Simulation summary

formula	symmetry	case	method	result
triclinic Na2Mn(SO4)F2	P-1, #2	element: Na	r2SCAN	average binding energy of the Na atoms 4.03 eV/atom; V_avg for 100% Na extraction 4.03 V; ΔV/V_0 on Na insertion (V_0 = volume of the Na-free host) 22.8 %; E_hull of the fully Na-depleted phase (that phase excluded from the hull) 35 meV/atom; energy per unit mass of cathode active material vs. Na 918 Wh/kg
NaYNiRuO6	Pc	element: Na	r²SCAN+U	average binding energy of the Na atoms 4.33 eV/atom; V_avg for 100% Na extraction 4.33 V; ΔV/V_0 on Na insertion (V_0 = volume of the Na-free host) 3.8 %; E_hull of the fully Na-depleted phase (that phase excluded from the hull) 168 meV/atom; max. strain at 100% Na removal 2.3 %
monoclinic Na2CoP2O7	C2/c, #15	element: Na	HSE06	average binding energy of the Na atoms 4.49 eV/atom; V_avg for 100% Na extraction 4.49 V; ΔV/V_0 on Na insertion (V_0 = volume of the Na-free host) 10.0 %; calculated bandgap after full sodium extraction 1.82 eV; energy per unit mass of cathode active material vs. Na 864 Wh/kg
monoclinic NaMnB2O5	C2/c, #15	element: Na	r²SCAN+U	average binding energy of the Na atoms 3.90 eV/atom; V_avg for 100% Na extraction 3.90 V; ΔV/V_0 on Na insertion (V_0 = volume of the Na-free host) 15.7 %; E_hull of the fully Na-depleted phase (that phase excluded from the hull) 83 meV/atom; mean Na extraction potential from full to zero Na content 3.90 V
monoclinic NaNi(SO4)F	C2/c, #15	-	r2SCAN	average binding energy of the Na atoms 4.94 eV/atom; ΔV/V_0 on Na insertion (V_0 = volume of the Na-free host) 13.9 %; V_avg for 100% Na extraction 4.94 V; E_hull of the fully Na-depleted phase (that phase excluded from the hull) 75 meV/atom; hull distance of the fully Na-depleted structure 75 meV/atom
tetragonal sodium iron gallium fluoride NaFeGaF6	P4_2nm, #102	element: Na	r2SCAN	average binding energy of the Na atoms 3.18 eV/atom; V_avg for 100% Na extraction 3.18 V; ΔV/V_0 on Na insertion (V_0 = volume of the Na-free host) 11.2 %; E_hull of the fully Na-depleted phase (that phase excluded from the hull) 45 meV/atom; mean Na extraction potential from full to zero Na content 3.18 V
rhombohedral NaLaNiMoO6	R3, #146	element: Na	r²SCAN+U	average binding energy of the Na atoms 4.53 eV/atom; V_avg for 100% Na extraction 4.53 V; ΔV/V_0 on Na insertion (V_0 = volume of the Na-free host) -0.4 %; E_hull of the fully Na-depleted phase (that phase excluded from the hull) 197 meV/atom; max. strain at 100% Na removal 3.3 %
NaFe(SO4)F	C2/c	-	r2SCAN	average binding energy of the Na atoms 2.97 eV/atom; ΔV/V_0 on Na insertion (V_0 = volume of the Na-free host) 10.4 %; V_avg for 100% Na extraction 2.97 V; mean Na extraction potential from full to zero Na content 2.97 V
monoclinic Na2MnSiO4	Pc, #7	element: Na	r²SCAN+U	average binding energy of the Na atoms 3.50 eV/atom; V_avg for 100% Na extraction 3.50 V; ΔV/V_0 on Na insertion (V_0 = volume of the Na-free host) 23.3 %; E_hull of the fully Na-depleted phase (that phase excluded from the hull) 339 meV/atom; hull distance of the fully Na-depleted structure 339 meV/atom